DFT results

| Compound | Space group | Case | Functional | Remark | Result |
|---|---|---|---|---|---|
| RuPt | P4/mmm, No. 123 | (110) face, 9.5 Å thin film | vdW-DF-cx | - | computed band gap E<sub>g</sub> 0.00 eV |
| In<sub>2</sub>AlNP<sub>2</sub> | Imm2, No. 44 | (010) face, 3.9 Å thin film | r2SCAN+D3(BJ) | - | ionization potential (IP) 4.60 eV |
| In2Ga6As2Bi5Sb | Fmm2 | - | PET-OMAD-S (machine-learned potential) | - | bulk modulus B<sub>0</sub> 43 GPa |
| Cr<sub>2</sub>InCl<sub>6</sub> | P-31m, No. 162 | (11-20) face, 6.2 Å thin film | DFT-PBEsol | - | ionization potential (IP) 5.42 eV |
| ScPdAg | Cmcm | neutral Sc vacancy, 36-atom cell, from the pure elements | PET-OMAD-S (machine-learned potential) | - | E<sub>f</sub> 2.82 eV |
| Nb<sub>5</sub>Pd<sub>4</sub>As<sub>4</sub> | I4/m, No. 87 | (110) face, 7.4 Å thin film | DFT (r2SCAN) | - | computed band gap E<sub>g</sub> 0.00 eV |
| Sr9Sn3O2 | P-3m1 | Ca substituting for Sr (14-fold site), 3.7% Ca | hybrid DFT (HSE06) | - | lattice parameter a 7.379 angstrom; lattice constant c 9.047 angstrom; mean dopant-site bond length (CN = 2) 2.458 angstrom; relative variation of the volume per atom -0.572 % |
| YSc<sub>2</sub>Pd<sub>3</sub> | P4/mmm, No. 123 | (101) face, 9.4 Å thin film | r2SCAN+SOC | - | computed band gap E<sub>g</sub> 0.00 eV |
| Rh2AsSb | P21/c | (001) surface, 14.4 Å film | hybrid DFT (HSE06) | doubtful: it includes the strain energy of another functional's geometry | specific surface energy 1.51 J/m² |
| Ag2BeS4Sn | I-42m | (100) face, 5.2 Å film | mBEEF | - | electron affinity 4.75 eV |
| Nb3MoN4 | P-6m2 | neutral Mo vacancy, 32-atom cell, from the pure elements | DFT-PBEsol | - | E<sub>f</sub> -0.14 eV |
| L21 NbCo<sub>2</sub>Ga | - | (110) face, 8.3 Å thin film | hybrid DFT (HSE06) | - | computed band gap E<sub>g</sub> 0.00 eV |
| MgAg2GeSe4 | I-4 | - | DFT (LDA) | doubtful: the gap is so narrow that the bands may be inverted | average electron effective mass 0.05 m₀ |
| Mg<sub>4</sub>AlNbO<sub>8</sub> | F-43m, No. 216 | neutral Nb-site vacancy (V<sub>Nb</sub>), 56-site supercell | WC | - | total magnetic moment per cell 5 μB; maximum spin magnetic moment on a single atom 0.857 μB |
| Pt<sub>9</sub>CuZn<sub>2</sub> | P4/mmm, No. 123 | - | r2SCAN+SOC | - | density of states within about 0.4 eV of the Fermi energy 0.744 states/eV per atom |
| FeCo<sub>4</sub>Ni<sub>3</sub> | R3m, No. 160 | (11-20) face, 6.1 Å thin film | DFT-PBEsol | - | net magnetic moment μ 1.47 μB/atom |
| Ag2HgGeTe4 | I-42m | (100) surface, 6.3 Å film | hybrid DFT (HSE06) | - | ionization potential (IP) 5.67 eV |
| Ag2Cr2SiS6 | C2/m | (010) surface, 10.2 Å film | DFT-PBEsol | not the ground state | electron affinity 4.77 eV |
| TiRuAgAl | I-4m2, No. 119 | - | hybrid DFT (HSE06) | - | density of states within about 0.4 eV of the Fermi energy 0.462 states/eV per atom |
| Pt<sub>2</sub>Cu<sub>3</sub> | Pm, No. 6 | neutral N interstitial (N<sub>i</sub>), supercell of 30 atoms, under copper-rich conditions | DFT-PBEsol | - | E<sub>f</sub> 2.31 eV |
| Ni<sub>2</sub>AgCuIn<sub>2</sub> | P3m1, No. 156 | - | MACE-MPA-0 (machine-learned potential) | - | lowest optical phonon frequency at Γ (imaginary shown as negative) 74.50 cm-1 |
| Zn3Al | R-3m | (11-20) surface, 8.4 Å film | DFT (r2SCAN) | - | workfunction 4.33 eV |
| MgV<sub>2</sub>O<sub>6</sub> | C2/m, No. 12 | substitutional As on the O site (As<sub>O</sub>) (2-fold site), 1 of 36 replaced | DFT (r2SCAN) | doubtful: this method may have relaxed the cell to another structure than the given one | computed largest energy gap near the Fermi level 0.948 eV; computed E<sub>LUMO</sub> − E<sub>HOMO</sub> 0.670 eV |
| Nb<sub>4</sub>Ni | Fmmm, No. 69 | (010) face, 4.3 Å thin film | DFT-PBEsol | - | computed band gap E<sub>g</sub> 0.00 eV |